Task: estimate the r2SCAN with HSE06 band edges result for N on O's site in AgIr(SO4)2 in C2/m (site 8j at 0.02 0.26 0.29).
Answer: no. of unpaired e⁻ (charge +1) 0.00, no. of unpaired e⁻ (charge 0) 1 and no. of unpaired e⁻ (charge -1) 0.00

Q: What does r2SCAN with HSE06 band edges give for a fluorine atom occupying a sulfur lattice site (F(S)) in tetragonal PtS?
A: The no. of unpaired e⁻ (charge +1) is 0.00 and the no. of unpaired e⁻ (charge 0) is 1.

Task: estimate the r2SCAN with HSE06 band edges result for O on N's site in Li3BN2 in P21/c (site 4e at 0.49 0.2 0.13).
Answer: no. of unpaired e⁻ (charge +1) 0.00, no. of unpaired e⁻ (charge 0) 1 and no. of unpaired e⁻ (charge -1) 0.00

Task: estimate the r2SCAN with HSE06 band edges result for a boron-site vacancy (V(B)) in Zn₄B₆O₁₃ in I-43m.
Answer: no. of unpaired e⁻ (charge +1) 0.00, no. of unpaired e⁻ (charge 0) 1, no. of unpaired e⁻ (charge -1) 2, no. of unpaired e⁻ (charge -2) 1 and no. of unpaired e⁻ (charge -3) 0.00

Task: estimate the r2SCAN+rVV10 with HSE06 band edges result for a phosphorus atom occupying a silicon lattice site (P(Si)) in AgCuZnSiTe₄ in I-4.
Answer: no. of unpaired e⁻ (charge +1) 0.00, no. of unpaired e⁻ (charge 0) 1 and no. of unpaired e⁻ (charge -1) 0.00

Q: What does r2SCAN with HSE06 band edges give for a nitrogen atom occupying a sulfur lattice site (N(S)) in ordered Hg₀.₅Zn₀.₅S in Cm (site 2a at 0.93 0 0.32)?
A: The no. of unpaired e⁻ (charge +3) is 2, the no. of unpaired e⁻ (charge +2) is 1, the no. of unpaired e⁻ (charge +1) is 0.00 and the no. of unpaired e⁻ (charge -1) is 0.00.

Q: What does r2SCAN with HSE06 band edges give for a carbon atom occupying an oxygen lattice site (C(O)) in bixbyite Y₂O₃ (remark: further charges may be stable)?
A: The no. of unpaired e⁻ (charge +4) is 0.00, the no. of unpaired e⁻ (charge +3) is 1, the no. of unpaired e⁻ (charge +2) is 2, the no. of unpaired e⁻ (charge 0) is 2, the no. of unpaired e⁻ (charge -1) is 1 and the no. of unpaired e⁻ (charge -2) is 0.00.

Q: What does r2SCAN with HSE06 band edges give for a chromium atom occupying a gallium lattice site (Cr(Ga)) in ordered Ga₀.₈₇₅Al₀.₁₂₅P in F-43m (site 4a at 0 0 0)?
A: The no. of unpaired e⁻ (charge +1) is 2, the no. of unpaired e⁻ (charge 0) is 3, the no. of unpaired e⁻ (charge -1) is 4 and the no. of unpaired e⁻ (charge -2) is 5.

Task: estimate the r2SCAN with HSE06 band edges result for an antimony atom occupying a niobium lattice site (Sb(Nb)) in ferroelectric LiNbO₃ in R3c (remark: further charges may be stable; Its formation energy is below zero at every Fermi level, so either the crystal takes up this defect in bulk, or a competing phase that would limit it isn't listed).
Answer: no. of unpaired e⁻ (charge +4) 0.00, no. of unpaired e⁻ (charge +1) 1 and no. of unpaired e⁻ (charge 0) 0.00

Task: estimate the r2SCAN with HSE06 band edges result for a lanthanum atom occupying a barium lattice site (La(Ba)) in BaGeOF₄ in Pbcm (remark: further charges may be stable).
Answer: no. of unpaired e⁻ (charge +1) 0.00 and no. of unpaired e⁻ (charge 0) 1

Task: estimate the r2SCAN with HSE06 band edges result for a barium atom occupying a cesium lattice site (Ba(Cs)) in CsNO₂ in P3₁21 (remark: further charges may be stable).
Answer: no. of unpaired e⁻ (charge +1) 0.00 and no. of unpaired e⁻ (charge 0) 1

Task: estimate the r2SCAN with HSE06 band edges result for a bismuth-site vacancy (V(Bi)) in mullite-type Bi₂Al₄O₉.
Answer: no. of unpaired e⁻ (charge +1) 0.00, no. of unpaired e⁻ (charge -2) 1 and no. of unpaired e⁻ (charge -3) 0.00